* wurtzite-type AlN, stress-free, uniform polarization reversal through the layered hexagonal structure: GGA-PBEsol (remark: not checked against measurements) ferroelectric switching energy barrier 194.5 meV per formula unit
* polar o-phase of HfO2 (Pca2₁), (101) film, -2% biaxial strain, homogeneous switching via the tetragonal phase: r²SCAN+rVV10 (remark: not checked against measurements) ferroelectric switching energy barrier 86.3 meV per formula unit, Ps = ΔP/2 along the c axis 58.0 μC/cm2, projection of the spontaneous electric polarisation onto the film normal 42.5 μC/cm2
* wurtzite AlN:Hf with 12.5% cation-site substitution and 4.17% of cation sites vacant for charge compensation, σ = 0, Al40Hf6N48 SQS (one configuration), homogeneous P reversal, wurtzite → h-BN-like → inverted wurtzite: HSE06 on r²SCAN+rVV10 geometries (remark: not checked against measurements) ferroelectric switching energy barrier 137.9 meV per formula unit
* wurtzite GaN co-doped with Li (12.5% of cation sites) and Nb (12.5% of cation sites), σ = 0, Ga36Li6Nb6N48 SQS (one configuration), homogeneous P reversal, wurtzite → h-BN-like → inverted wurtzite: r²SCAN+rVV10 (remark: not checked against measurements) ferroelectric switching energy barrier 209.2 meV per formula unit, energy difference between the reversed and initial states at fixed dopant positions -11.8 meV per formula unit, Ps = ΔP/2 along the c axis 116.7 μC/cm2
* wurtzite-type AlN with dysprosium substituted on 8.33% of the cation sites, σ = 0, Al44Dy4N48 SQS (one configuration), homogeneous P reversal, wurtzite → h-BN-like → inverted wurtzite: GGA-PBEsol (remark: not checked against measurements) ferroelectric switching energy barrier 184.4 meV per formula unit, energy difference between the reversed and initial states at fixed dopant positions 0.5 meV per formula unit, Ps = ΔP/2 along the c axis 126.3 μC/cm2
* Sm-doped polar orthorhombic ZrO2 (Pca2₁) with Sm on 6.25% of cation sites and charge-compensating vacancies on 1.56% of O sites, stress-free, one Zr30Sm2O63 SQS, most favourable unconstrained ferroelectric reversal path identified in a cell of 32 f.u.: r²SCAN (remark: not checked against measurements) ferroelectric switching energy barrier 27.7 meV per formula unit
* polar orthorhombic (Pca21) Hf0.5Zr0.5O2 with Ge on 6.25% of the cation sites, (111) film at -1% biaxial strain, one quasi-random Hf15Zr15Ge2O64 cell, lowest unconstrained path found for polarization reversal in 32 formula units: LDA (remark: not checked against measurements) ferroelectric switching energy barrier 12.4 meV per formula unit
* Sn-substituted Pca2₁ ZrO2, 3.12% of cation sites, stress-free, one Zr31SnO64 SQS, most favourable unconstrained ferroelectric reversal path identified in a cell of 32 f.u.: GGA-PBEsol (remark: not checked against measurements) ferroelectric switching energy barrier 38.2 meV per formula unit
* Ga-doped polar orthorhombic Hf0.5Zr0.5O2 (Pca2₁) with Ga on 6.25% of cation sites and charge-compensating vacancies on 1.56% of O sites, (111) epitaxial film, -1% biaxial strain, alloy modeled by one Hf15Zr15Ga2O63 SQS, polarization reversal of 32 formula units along the lowest path found without constraints: LDA (remark: not checked against measurements) ferroelectric switching energy barrier 24.5 meV per formula unit
* Al/Nb co-substituted Pca2₁ HfO2 (Al on 6.25% of cation sites, Nb on 6.25% of cation sites), stress-free, one Hf28Al2Nb2O64 SQS, most favourable unconstrained ferroelectric reversal path identified in a cell of 32 f.u.: HSE06 on r²SCAN+rVV10 geometries (remark: not checked against measurements) ferroelectric switching energy barrier 28.2 meV per formula unit
* wurtzite-type AlN with gadolinium substituted on 16.7% of the cation sites, uniform switching path through layered-hexagonal, (0001) film, ε_biax = -1%, one quasirandom Al40Gd8N48 cell: HSE06 on r²SCAN+rVV10 geometries (remark: not checked against measurements) ferroelectric switching energy barrier 486.8 meV per formula unit
* wurtzite AlN co-doped with Zn (8.33% of cation sites) and Ta (4.17% of cation sites), σ = 0, Al42Zn4Ta2N48 SQS (one configuration), homogeneous P reversal, wurtzite → h-BN-like → inverted wurtzite: HSE06 on r²SCAN+rVV10 geometries (remark: not checked against measurements) ferroelectric switching energy barrier 208.1 meV per formula unit
* polar orthorhombic (Pca21) HfO2 with Lu on 12.5% of the cation sites and compensating vacancies on 3.12% of the O sites, stress-free, one quasi-random Hf28Lu4O62 cell, uniform polarization reversal through the tetragonal structure: HSE06 on r²SCAN+rVV10 geometries (remark: not checked against measurements; the tetragonal structure is distorted) ferroelectric switching energy barrier 40.7 meV per formula unit
* Sc-doped polar orthorhombic Hf0.5Zr0.5O2 (Pca2₁) with Sc on 6.25% of cation sites and charge-compensating vacancies on 1.56% of O sites, fully relaxed at zero stress, one Hf15Zr15Sc2O63 special quasirandom structure, uniform switching path that exchanges the polar and spacer layers: HSE06 on r²SCAN+rVV10 geometries (remark: not checked against measurements; may be too low, as this method's own top may lie elsewhere; another path to the same state is lower) ferroelectric switching energy barrier 59.3 meV per formula unit
* Mn-doped polar orthorhombic ZrO2 (Pca2₁) with Mn on 3.12% of cation sites and charge-compensating vacancies on 1.56% of O sites, unstressed, one Zr31MnO63 SQS, uniform polarization inversion, polar → tetragonal → reversed polar: GGA-PBEsol (remark: not checked against measurements) ferroelectric switching energy barrier 32.1 meV per formula unit, energy difference between the reversed and initial states at fixed dopant positions 8.4 meV per formula unit, Ps = ΔP/2 along the c axis 50.2 μC/cm2
* polar orthorhombic (Pca2_1) ZrO2, Gd on 12.5% of cation sites, Si on 6.25% of cation sites, compensating O vacancies on 3.12% of O sites, stress-free, one Zr26Gd4Si2O62 SQS, most favourable unconstrained ferroelectric reversal path identified in a cell of 32 f.u.: HSE06 on r²SCAN+rVV10 geometries (remark: not checked against measurements; the polar phase is strongly distorted; may be too low) ferroelectric switching energy barrier 79.1 meV per formula unit
* polar orthorhombic (Pca21) HfO2 with Ni on 3.12% of the cation sites and compensating vacancies on 1.56% of the O sites, stress-free, one quasi-random Hf31NiO63 cell, uniform polarization reversal with oxygen crossing the cation planes, through Pbcm: LDA (remark: not checked against measurements) ferroelectric switching energy barrier 163.6 meV per formula unit, energy difference between the reversed and initial states at fixed dopant positions -0.1 meV per formula unit, Ps = ΔP/2 along the c axis 67.0 μC/cm2
* Ca-doped polar orthorhombic ZrO2 (Pca2₁) with Ca on 3.12% of cation sites and charge-compensating vacancies on 1.56% of O sites, (111)-oriented film at +3% epitaxial strain, biaxial, one Zr31CaO63 special quasirandom structure, uniform switching through the Pbcm phase, oxygen ions passing through the cation planes: r²SCAN+rVV10 (remark: not checked against measurements) ferroelectric switching energy barrier 149.8 meV per formula unit, energy difference between the reversed and initial states at fixed dopant positions -3.6 meV per formula unit, Ps = ΔP/2 along the c axis 79.4 μC/cm2, projection of the spontaneous electric polarisation onto the film normal 44.5 μC/cm2
* Sc/Nb co-substituted Pca2₁ HfO2 (Sc on 12.5% of cation sites, Nb on 12.5% of cation sites), stress-free, one Hf24Sc4Nb4O64 SQS, most favourable unconstrained ferroelectric reversal path identified in a cell of 32 f.u.: HSE06 on r²SCAN+rVV10 geometries (remark: not checked against measurements) ferroelectric switching energy barrier 60.7 meV per formula unit
* wurtzite-type GaN with gadolinium substituted on 16.7% of the cation sites, uniform switching path through layered-hexagonal, (0001) film, ε_biax = -3%, one quasirandom Ga40Gd8N48 cell: GGA-PBEsol (remark: not checked against measurements) ferroelectric switching energy barrier 516.0 meV per formula unit, energy difference between the reversed and initial states at fixed dopant positions 5.3 meV per formula unit
* Ge-substituted Pca2₁ ZrO2, 6.25% of cation sites, (001)-oriented film at +1% epitaxial strain, biaxial, one Zr30Ge2O64 special quasirandom structure, uniform switching through the Pbcm phase, oxygen ions passing through the cation planes: r²SCAN+rVV10 (remark: not checked against measurements) ferroelectric switching energy barrier 167.1 meV per formula unit, energy difference between the reversed and initial states at fixed dopant positions 0.3 meV per formula unit, Ps = ΔP/2 along the c axis 79.0 μC/cm2
* wurtzite-type AlN with erbium substituted on 25% of the cation sites, stress-free, one Al36Er12N48 SQS, most favourable unconstrained ferroelectric reversal path identified in a cell of 48 f.u.: HSE06 on r²SCAN+rVV10 geometries (remark: not checked against measurements) ferroelectric switching energy barrier 58.9 meV per formula unit
* polar orthorhombic (Pca21) ZrO2, (001) film at 0% biaxial strain, uniform polarization reversal with the polar and spacer layers swapping roles: RPA@r²SCAN on r²SCAN+rVV10 geometries (remark: not checked against measurements) ferroelectric switching energy barrier 48.1 meV per formula unit
* wurtzite-type AlN with indium substituted on 33.3% of the cation sites, uniform switching path through layered-hexagonal, (0001) film, ε_biax = +3%, one quasirandom Al32In16N48 cell: r²SCAN+rVV10 (remark: not checked against measurements) ferroelectric switching energy barrier 333.5 meV per formula unit, energy difference between the reversed and initial states at fixed dopant positions -0.1 meV per formula unit, Ps = ΔP/2 along the c axis 112.5 μC/cm2
* Sr-doped polar orthorhombic HfO2 (Pca2₁) with Sr on 3.12% of cation sites and charge-compensating vacancies on 1.56% of O sites, (111) epitaxial film, -1% biaxial strain, alloy modeled by one Hf31SrO63 SQS, polarization reversal of 32 formula units along the lowest path found without constraints: r²SCAN (remark: not checked against measurements) ferroelectric switching energy barrier 38.2 meV per formula unit
* Si-substituted Pca2₁ Hf0.5Zr0.5O2, 6.25% of cation sites, biaxially strained (-1%) (111) film, single Hf15Zr15Si2O64 SQS, coherent polarization reversal by exchange of the polar and nonpolar spacer layers: GGA-PBEsol (remark: not checked against measurements; another path to the same state is lower) ferroelectric switching energy barrier 38.4 meV per formula unit
* wurtzite-type GaN with yttrium substituted on 16.7% of the cation sites, stress-free, one Ga40Y8N48 SQS, most favourable unconstrained ferroelectric reversal path identified in a cell of 48 f.u.: LDA (remark: not checked against measurements) ferroelectric switching energy barrier 90.8 meV per formula unit
* B-doped polar orthorhombic ZrO2 (Pca2₁) with B on 12.5% of cation sites and charge-compensating vacancies on 3.12% of O sites, unstressed, one Zr28B4O62 SQS, uniform polarization inversion, polar → tetragonal → reversed polar: LDA (remark: not checked against measurements; the polar phase is strongly distorted; the tetragonal structure is distorted) ferroelectric switching energy barrier 56.2 meV per formula unit, energy difference between the reversed and initial states at fixed dopant positions 20.3 meV per formula unit, Ps = ΔP/2 along the c axis 40.3 μC/cm2
* Al-doped polar orthorhombic Hf0.5Zr0.5O2 (Pca2₁) with Al on 6.25% of cation sites and charge-compensating vacancies on 1.56% of O sites, biaxially strained (-1%) (001) film, single Hf15Zr15Al2O63 SQS, coherent polarization reversal by exchange of the polar and nonpolar spacer layers: GGA-PBEsol (remark: not checked against measurements) ferroelectric switching energy barrier 38.8 meV per formula unit, energy difference between the reversed and initial states at fixed dopant positions 26.0 meV per formula unit, Ps = ΔP/2 along the c axis 46.2 μC/cm2
* Ca-doped polar orthorhombic HfO2 (Pca2₁) with Ca on 3.12% of cation sites and charge-compensating vacancies on 1.56% of O sites, biaxially strained (-2%) (001) film, single Hf31CaO63 SQS, coherent polarization reversal by exchange of the polar and nonpolar spacer layers: LDA (remark: not checked against measurements) ferroelectric switching energy barrier 72.6 meV per formula unit, energy difference between the reversed and initial states at fixed dopant positions 25.7 meV per formula unit, Ps = ΔP/2 along the c axis 57.4 μC/cm2
* Sc-doped polar orthorhombic ZrO2 (Pca2₁) with Sc on 6.25% of cation sites and charge-compensating vacancies on 1.56% of O sites, (001) epitaxial film, +2% biaxial strain, alloy modeled by one Zr30Sc2O63 SQS, polarization reversal of 32 formula units along the lowest path found without constraints: r²SCAN (remark: not checked against measurements; the path passes a structure below both polar states) ferroelectric switching energy barrier 10.0 meV per formula unit
* Ti-substituted Pca2₁ ZrO2, 6.25% of cation sites, (111)-oriented film at +2% epitaxial strain, biaxial, one Zr30Ti2O64 special quasirandom structure, uniform switching through the Pbcm phase, oxygen ions passing through the cation planes: HSE06 on r²SCAN+rVV10 geometries (remark: not checked against measurements) ferroelectric switching energy barrier 183.0 meV per formula unit